* Rb2AgAuCl5F (Fmm2): PET-MAD-S 1.6+D3(BJ) (machine-learned potential) (remark: without LO-TO splitting) ω_max(Γ) 440 1/cm
* PaAsSe (P4/nmm): DFT-r2SCAN (remark: doubtful; without LO-TO splitting) ω_max(Γ) 200 1/cm
* NiAuIn3 (P2/m): MACE-MPA-0 (machine-learned potential) (remark: without LO-TO splitting) ω_max(Γ) 166 1/cm
* Nb10Cr (C2/m): DFT-PBEsol (remark: without LO-TO splitting) ω_max(Γ) 229 1/cm
* Y2Li2In (P4/mbm): PET-OMat-S (machine-learned potential) (remark: without LO-TO splitting) ω_max(Γ) 423 1/cm
* TaSi4C5 (P3m1): PET-MAD-S 1.6 (machine-learned potential) (remark: without LO-TO splitting) ω_max(Γ) 877 1/cm
* LiVOsSn (F-43m): DFT-PBEsol (remark: without LO-TO splitting) ω_max(Γ) 434 1/cm
* ordered In0.5Al0.5Sb (R3m), -2% biaxial strain in the (0001) plane: DFT-r2SCAN (remark: without LO-TO splitting) ω_max(Γ) 317 1/cm
* TaNiGe (P4/nmm): SevenNet-0 (machine-learned potential) (remark: without LO-TO splitting) ω_max(Γ) 255 1/cm
* MnPt2Sb (I4/mmm): DFT-PBEsol (remark: without LO-TO splitting) ω_max(Γ) 184 1/cm
* Cs2BiSbO4 (C2): MACE-MPA-0+D3(BJ) (machine-learned potential) (remark: doubtful: it relaxed to a cell whose proportions differ from the given one's by over 8%; without LO-TO splitting) ω_max(Γ) 569 1/cm
* Mn2Fe2Pd3 (Imm2): MACE-MPA-0 (machine-learned potential) (remark: without LO-TO splitting) ω_max(Γ) 210 1/cm
* LaIrCoSi2 (I-4m2): MACE-MPA-0 (machine-learned potential) (remark: without LO-TO splitting) ω_max(Γ) 360 1/cm
* BaSr2MgBi2O (I4mm): MACE-MPA-0 (machine-learned potential) (remark: without LO-TO splitting) ω_max(Γ) 376 1/cm
* C32H16O6 (P21/c), at 1 GPa: rVV10 (remark: without LO-TO splitting) ω_max(Γ) 3150 1/cm
* Rb2Li2SeTe (P4mm): SevenNet-0 (machine-learned potential) (remark: without LO-TO splitting) ω_max(Γ) 281 1/cm
* Ni5Cu4Sn2Sb (P3m1): MACE-MPA-0 (machine-learned potential) (remark: without LO-TO splitting) ω_max(Γ) 205 1/cm
* Cr2AgN (Pmmn): DFT-PBEsol (remark: not the ground state; without LO-TO splitting) ω_max(Γ) 606 1/cm
* TiCoCuIr (F-43m): DFT-PBEsol (remark: without LO-TO splitting) ω_max(Γ) 219 1/cm
* Ti5Cu3 (P4/mmm): DFT-r2SCAN (remark: without LO-TO splitting) ω_max(Γ) 296 1/cm
* WCo7 (Fm-3m): DFT-PBEsol (remark: without LO-TO splitting) ω_max(Γ) 290 1/cm
* C10H12O8 (P-1), at 6 GPa: r²SCAN+D3(BJ) (remark: without LO-TO splitting) ω_max(Γ) 3267 1/cm
* FrKGaAgCl6 (F-43m): DFT-PBEsol (remark: without LO-TO splitting) ω_max(Γ) 281 1/cm
* Ta2NbMo6 (C2/m): PET-OMat-S (machine-learned potential) (remark: without LO-TO splitting) ω_max(Γ) 244 1/cm